Computed values

crystal & case & theory & remark & result \\
\hline
adsorbate-free Ir (111) facet & N atom (in C2H6N; bonded to 2 C, and to 2 Ir of the surface) of the adsorbed product of the step Ti(NMe2)4 → Ti(NMe2)3* + NMe2*, adsorbed at an areal density of 0.98/nm² & PBEsol ΔSCF on r²SCAN+rVV10 geometries & not checked against measurements; the product may have lower forms & N 1s BE shift vs. N bonded to 2 C and Ti in Ti(NMe2)4(g) (adsorbate-free surface WF added) 1.55 eV \\
C-on-O substitutional defect near the amorphous HfO2/amorphous In3GaZn2O8 heterointerface & at a depth of 6.4 Å in amorphous In3GaZn2O8 from interface 2 & r2SCAN & one site in one model; one charge is only metastable; includes a wider rearrangement of the stack; the same calculation in HSE06 missed its lab check & E(+6/+5) − E_V, with E_V of amorphous In3GaZn2O8 2.98 eV \\
amorphous oxide of Ga and Zn in the atomic ratio 2:1 & O atom (bonded to 2 Ga and 1 Zn; 2.91 Å from the defect) at an O vacancy (charge +2; the missing O was bonded to 3 Ga; nearest metals Ga at 1.7 Å, Ga at 1.9 Å, Ga at 2.5 Å, Ga at 3.3 Å and Zn at 3.3 Å) & r2SCAN & such values missed their lab check; a learned potential made the glass; includes a lasting rearrangement of the glass & C_Q (e²qQ/h) of ¹⁷O 5.70 MHz; η (EFG) 0.49 \\
amorphous In-Ga-Zn-O (In:Ga:Zn = 10:1:1) & O atom (bonded to 2 In, 1 Ga and 1 Zn at 1.89 to 2.42 Å), defect-free quenched configuration #6 & r2SCAN & such values missed their lab check; a learned potential made the glass & C_Q (e²qQ/h) of ¹⁷O 4.05 MHz; η (EFG) 0.75 \\
subsurface interstitial F under the Al-terminated RuAl(100) surface & the most weakly bound atom of an adsorbed layer of 9.8 F atoms/nm² (7 per cell), with the others left on the surface, most stable site up to 2.15 Å deep & rev-vdW-DF2 & - & lowest of the three F normal-mode frequencies in a rigid host 177 cm-1; F local vibrational mode (LVM) frequency, middle of three, host frozen 198 cm-1; F vib. freq. (fixed host, max. of 3 modes) 596 cm-1 \\
Pt(111) (clean surface) & ordered monolayer of the thiol C10H5F17S (R-SH → RS* + ½ H2, R = 1H,1H,2H,2H-perfluorodecyl), molecules packed at 3.75 per nm², 1 to a cell & optB88-vdW on rev-vdW-DF2 geometries & not checked against measurements; noisy by about 0.05 eV & Φ_bare 5.98 eV \\
SiO2(101) (α-cristobalite, 4.9 single silanols/nm²) & band of the antisymmetric C-H stretch of CH3 bonded to Si (6 modes per cell) at the reacting site before the step O-SiMe3* + Si2Cl6 → O-Si(SiCl3)Cl2* + SiMe3Cl (earlier: SiMe3(NMe2) binds at O-H and loses NMe2 as HNMe2; SiCl3 = trichlorosilyl), computational cell 1.6 nm² in area & r²SCAN+rVV10 & not checked against measurements & IR intensity per cell with the field normal to the surface 17 km/mol \\
gaseous GeH4 & name: germane & binary-encounter-Bethe (BEB) theory on G0W0 levels//ωB97X-D3(BJ) & this method missed its lab check & maximum total electron ionization cross section σ_max 5.30 Å² \\